## Ag-Pt compound AgPt in #129, superlattice with 4/4 periodicity
MS-B86bl results
density of states within about 0.4 eV of the Fermi energy: 0.775 states/eV per atom

## Y2CoRu3P4 in C222
DFT-HSE06 results
density of states within about 0.4 eV of the Fermi energy: 0.274 states/eV per atom
highest Γ-point phonon frequency of the simulation cell: 446.9 cm^-1
ΔH_mix relative to YCo2P2 (I4/mmm) and YRu2P2 (I4/mmm): 57.28 meV/atom

## B1-MoN in #225
SCAN+rVV10 results
density of states within about 0.4 eV of the Fermi energy: 0.800 states/eV per atom

## spinel Fe2PbO4
v2-sregTM results
remark: not the ground state
density of states within about 0.4 eV of the Fermi energy: 0.540 states/eV per atom
spin polarisation near the Fermi level: -41.16 %
highest spin moment of any atom: 3.944 Bohr magnetons

## magnesium tantalum nitride (MgTaN2) in #166
DFT-PBEsol results
density of states within about 0.4 eV of the Fermi energy: 0.271 states/eV per atom

## Ag-Sn compound AgSn in #10
DFT-PBEsol results
density of states within about 0.4 eV of the Fermi energy: 0.346 states/eV per atom

## Fe-Be compound FeBe3 in #123, under uniaxial strain of +1.6% in the [110] direction
WC results
remark: not the ground state
density of states within about 0.4 eV of the Fermi energy: 0.532 states/eV per atom
highest spin moment of any atom: 1.075 Bohr magnetons

## Mo-Ru-Ir-Al compound Mo2RuIr5Al4 in #139, under uniaxial strain of -0.8% in the [100] direction
DFT-PBEsol results
density of states within about 0.4 eV of the Fermi energy: 0.323 states/eV per atom
strain energy: 0.963 meV/atom
σ (uniaxial, tension positive): -2.865 GPa

## Pd-Ag compound Pd8Ag in #139
DFT-r2SCAN results
density of states within about 0.4 eV of the Fermi energy: 1.542 states/eV per atom
highest Γ-point phonon frequency of the simulation cell: 189.1 cm^-1

## Hf4GeC3 in #221
DFT-PBEsol results
density of states within about 0.4 eV of the Fermi energy: 0.165 states/eV per atom
Hill shear modulus: 140.2 GPa
Hill Young's modulus E_H: 342.4 GPa
highest Γ-point phonon frequency of the simulation cell: 450.1 cm^-1
ΔH_mix relative to HfC (Fm-3m) and HfGe (Fm-3m): 396.2 meV/atom
Poisson's ratio ν_H in the Hill approximation: 0.221

## W-Nb-Al compound WNb2Al9 in #69
DFT-PBEsol results
density of states within about 0.4 eV of the Fermi energy: 0.343 states/eV per atom
Hill shear modulus: 100.8 GPa
Hill Young's modulus E_H: 243.9 GPa
Poisson's ratio ν_H in the Hill approximation: 0.210
polycrystalline longitudinal elastic wave velocity v_l: 7.055 km s⁻¹
polycrystalline shear wave velocity: 4.272 km s⁻¹

## Cr-Ru compound Cr2Ru in #227
DFT-PBEsol results
density of states within about 0.4 eV of the Fermi energy: 0.803 states/eV per atom